Zr at the Hf position next to F at the O position in monoclinic HfO2 [P2_1/c, no. 14] (charge 0, spin 1/2, on the O site with 3 Hf at a mean 2.08 Å, about C1 symmetry, nucleus: Zr with 6 O at 2.13 to 2.27 Å and 1 F at 2.22 Å, part of the defect and with the most spin) was studied in HSE, where its net unpaired spin inside the atomic Voronoi polyhedron equals 0.533 electrons, its integrated s spin density inside the atomic PAW sphere equals 0.042 electrons, its p-orbital spin population in the atom's PAW sphere equals -0.001 electrons, its d-orbital spin population in the atom's PAW sphere equals 0.408 electrons and its f component of the site's PAW-sphere spin magnetisation equals 0.001 electrons.